* OsO4 (C2/c): r2SCAN0 enthalpy of formation -0.79 eV per atom; vs lab value: formation enthalpy -394.1 kJ/mol (yellow, 298 K)